Computed values

According to SevenNet-l3i5 (machine-learned potential), MgGdCu2 in Fm-3m has a B<sub>0</sub> of 67 GPa.
At the HSE06 level, Rh<sub>2</sub>PdAl in P4/mmm, tetragonal shows a B<sub>0</sub> of 223 GPa.
According to PET-OMat-S (machine-learned potential), La<sub>2</sub>ZnO<sub>2</sub> in I4/mmm, tetragonal has a B<sub>0</sub> of 48 GPa.
At the rVV10 level, Si<sub>5</sub>GeP<sub>6</sub> in Cm, monoclinic shows a B<sub>0</sub> of 43 GPa.
According to Stillinger-Weber (force field), CdHgZn<sub>3</sub>Se<sub>5</sub> in Imm2, orthorhombic has a B<sub>0</sub> of 60 GPa.
At the r2SCAN level, Sn<sub>7</sub>Si<sub>3</sub> in R3m, rhombohedral shows a B<sub>0</sub> of 52 GPa.
According to PBEsol, Ba<sub>2</sub>CaWO<sub>6</sub> (barium calcium tungsten oxide) in I4/m, tetragonal has a B<sub>0</sub> of 123 GPa.
At the PBEsol level, Zr<sub>4</sub>B<sub>2</sub>SnGe in P-6m2, hexagonal shows a B<sub>0</sub> of 124 GPa.
At the PBEsol level, W<sub>2</sub>NbC<sub>2</sub>Si in Cm, monoclinic shows a B<sub>0</sub> of 250 GPa.
According to HISS, FrRbAg<sub>2</sub>Te<sub>2</sub> in P-3m1, trigonal has a B<sub>0</sub> of 25 GPa.
At the PET-MAD-S 1.6+D3(BJ) (machine-learned potential) level, BaLaO<sub>2</sub>Cl in P4mm, tetragonal shows a B<sub>0</sub> of 43 GPa.
According to PBEsol, La<sub>2</sub>AsTe in P4/mmm, tetragonal has a B<sub>0</sub> of 68 GPa.